| Compound | Case | Functional | Remark | Result |
|---|---|---|---|---|
| dissociative electron ionisation of isolated Ir(NH₃) (products: Ir, NH₃⁺, 2 e⁻) | - | CCSD(T)//ωB97X-D3(BJ) | not checked against measurements | thermochemical onset at 0 K 11.19 eV |
| the gas-phase reaction Mo(NEtMe)6 → Mo(NHMe)(NEtMe)5 + C2H4 | - | ωB97M-V//PBE0-D3(BJ) | not checked against measurements; spin-contaminated | ΔH‡ (298 K), one step 262.9 kJ mol⁻¹; Δ‡G (one step, 298 K, 1 bar) 262 kJ mol⁻¹; Δ‡G (one step, 500 K, 1 bar) 261 kJ mol⁻¹; Δ‡G (one step, 700 K, 1 bar) 259 kJ mol⁻¹ |
| amorphous HfO2 on amorphous In2O3 | O vacancy with added NH (charge +2; 1.3 Å into the amorphous In2O3 from the interface; nearest its centre are H at 0.5 Å, N at 0.5 Å and O at 1.6 Å) in a stack | PBEsol on HSE06 geometries | atoms' shifts narrowly missed their lab check; one small model of the interface; includes a wider rearrangement of the stack | change in initial-state O 1s binding energy caused by the defect at one atom 1.6 Å from its centre 1.75 eV; defect-induced In 3d XPS binding energy shift in the initial-state approximation for the one atom of the lower-valued of 2 types located 2.4 Å from the center of the defect 0.25 eV; initial-state ΔBE(In 3d) due to the defect (single atom, higher ΔBE of 2 site types 2.4 Å from defect center) 0.34 eV; change in initial-state O 1s binding energy caused by the defect at one atom 2.5 Å from its centre 0.10 eV; defect-induced O 1s XPS binding energy shift in the initial-state approximation for the one atom of the lower-valued of 2 types located 2.8 Å from the center of the defect 0.03 eV; initial-state ΔBE(O 1s) due to the defect (single atom, higher ΔBE of 2 site types 2.8 Å from defect center) 0.55 eV |
| diamond-cubic Ge | (Va_Ge + N_Ge) complex, at the measured lattice, charge -3, atom: N with 3 Ge at 1.95 to 1.96 Å, part of the defect | PBEsol ΔSCF on r2SCAN geometries | such values missed their lab check; one k-point can split like atoms by about 0.3 eV; less sure, as charge may have moved towards the hole | ΔEB(N 1s) relative to N_Ge (q = -1) -0.06 eV |